r2SCAN meta-GGA predicts that HfTa3P4 (Pm-3m) has a ΔH_f of -0.68 eV atom⁻¹.
DFT (PBEsol) gives HfIr (P4/mmm) a ΔH_f of -0.90 eV atom⁻¹. When HfIr (phase not stated) is measured, the formation enthalpy is -196.1 kJ/mol, or -1.016 eV/atom (crystal structure not reported).